Q: What does DFT-r2SCAN give for Be2Ge2AsP3 (No. 5)?
A: The CBM effective mass is 0.42 m0.

Task: estimate the DFT-r2SCAN result for GaPt3Na2 (No. 166).
Answer: Na-site V_zz -0.17 ×10²¹ V/m², Na-site field-gradient asymmetry parameter 0.00, magnitude of the Na quadrupole coupling constant 0.425 MHz, maximum sodium nuclear quadrupole resonance (NQR) frequency 0.212 MHz, Ga-site V_zz -10.5 ×10²¹ V/m² and Ga-site field-gradient asymmetry parameter 0.00